Calculated properties

In₃AlGa₂As₆ (P31m, trigonal) by PET-OMAD-S (machine-learned potential) → mean atomic volume 25.5 A^3/atom
CuZn2GaSe4 (R3m) by MACE-MPA-0 (machine-learned potential) → mean atomic volume 23.7 A^3/atom
Fe₅Pd (P3̄m1, trigonal) by MACE-MPA-0 (machine-learned potential) → mean atomic volume 12.8 A^3/atom
YGa₄N₅ (Immm, orthorhombic) by DFT-PBE → mean atomic volume 10.9 A^3/atom